Calculated properties

GGA-PBEsol run on TaAlO4 (Pbcn, No. 60), ε_biax = +1.6% in the (010) plane finished: calculated band gap = 3.3 eV
HSE06@PBE run on SnCd2GeO6 (R3, No. 146) finished: calculated band gap = 2.1 eV
DFT-LDA run on MoMnH (P3m1, No. 156) finished: calculated band gap = 0.0 eV
r²SCAN+SOC run on TaBiSe4 (Cmmm, No. 65) finished: calculated band gap = 0.0 eV